Simulation summary

- rhombohedral K4CdBr6 in R-3c, electron transport: HSE06 + spin-orbit coupling maximum S²σ/τ at room temperature 2.6 ×10¹⁰ W/(m K² s), maximum S²σ/τ at 600 K 6.9 ×10¹⁰ W/(m K² s), maximum S²σ/τ at 900 K 11 ×10¹⁰ W/(m K² s)
- HgAs2O6 in P-31m: r2SCAN meta-GGA rms vibrational amplitude of mercury along a single axis at T = 298 K 0.088 Å, rms vibrational amplitude of arsenic along a single axis at T = 298 K 0.067 Å, rms vibrational amplitude of oxygen along a single axis at T = 298 K 0.081 Å
- BaHfSi3O9 in P-6c2: r2SCAN meta-GGA (remark: signs depend on the cell's orientation) piezoelectric stress constant (e22) 0.17 C/m²
- CaMg14FeO16 in Pmmm: HSE06 hybrid DFT ε∞ 3.14, index of refraction 1.77, Δn 0.016, normal-incidence reflectivity from ε∞ 0.077, optical polarizability 30.8 Å³ per formula unit
- orthorhombic Cu2HgSiSe2S2 in Fmm2: r2SCAN meta-GGA formation enthalpy -0.42 eV/atom
- monoclinic BaCaCrF7 in P2/c: r2SCAN+U energy above the convex hull 2 meV atom⁻¹, ρ 4.31 g/cc
- trigonal TlAs2O6 in P-31m, for T = 300 K: r2SCAN meta-GGA median group speed of heat-carrying modes in the direction of poorest heat conduction 1.8 km/s, median heat-carrier lifetime in the least thermally conductive direction 25 ps
- orthorhombic K2SiP2 in Ibam, electron transport: HSE06 + spin-orbit coupling maximum S²σ/τ at room temperature 8.0 ×10¹⁰ W/(m K² s), maximum S²σ/τ at 600 K 22 ×10¹⁰ W/(m K² s), maximum S²σ/τ at 900 K 42 ×10¹⁰ W/(m K² s)
- monoclinic YCuSnS3 in P21/m: r2SCAN + spin-orbit coupling largest principal value of the undoped σ/τ tensor at 900 K 0.0012 ×10¹⁸ per Ω m s, electrical conductivity divided by relaxation time (undoped, second-best conducting axis, 900 K) 0.00074 ×10¹⁸ per Ω m s, relaxation-time-normalized conductivity at 900 K (undoped, third-highest principal value) 0.00029 ×10¹⁸ per Ω m s
- CuAl2Cr3Se8 in R3m, at 300 K: r2SCAN meta-GGA heat-carrier mean free path (median) 130 nm, median speed of heat-carrying phonons 2.7 km/s, thermal-conductivity-weighted median phonon lifetime 37 ps
- A15 Zr3Au in Pm-3n: r2SCAN meta-GGA TCR at room temperature 0.36 % per K, specific electrical resistance at 77 K 8.8 micro-ohm cm, electrical resistivity ρ at room temperature of a 8 nm wire oriented along the most favourable of the three axes 65 micro-ohm cm, electronic mean free path λ at room temperature weighted by contribution to the current 3.4 nm, Drude relaxation time at room temperature 6.9 fs, Wiedemann–Franz electronic thermal conductivity at room temperature 14 W m-1 K-1
- trigonal CaTiIrO6 in P-31c: r2SCAN meta-GGA percent a-axis strain at 1% volumetric strain 0.15, axial strain εc (%) at a volume strain of 1% 0.70
- rhombohedral ZrTaC2 in R-3m: PBEsol + spin-orbit coupling electrical resistivity along the a axis at room temperature 16 micro-ohm cm, ρc(300 K) 14 micro-ohm cm
- hexagonal Yb4OCl6 in P63mc: r2SCAN meta-GGA phonon free energy Fph(50 K) 27 meV atom⁻¹, phonon free energy Fph(100 K) 22 meV atom⁻¹, phonon free energy Fph(200 K) -2 meV atom⁻¹, phonon free energy Fph(298 K) -37 meV atom⁻¹, phonon free energy Fph(600 K) -186 meV atom⁻¹, phonon free energy Fph(1000 K) -443 meV atom⁻¹
- Zr3SnO8 in I-42m, electrons: r2SCAN + spin-orbit coupling thermoelectric power (TEP) at 900 K with doping of 1e+18 per cubic centimetre -771 μV K⁻¹, thermoelectric power (TEP) at 900 K with doping of 1e+19 per cubic centimetre -573 μV K⁻¹, thermoelectric power (TEP) at 900 K with doping of 1e+20 per cubic centimetre -378 μV K⁻¹, thermoelectric power (TEP) at 900 K with doping of 1e+21 per cubic centimetre -194 μV K⁻¹
- orthorhombic CaB2C6 in Fmm2: r2SCAN meta-GGA max. thickness-shear k² 1.6 %, maximum e31,f 0.94 C/m², maximum piezoelectric energy-harvesting figure of merit (FOM) 5.2 GPa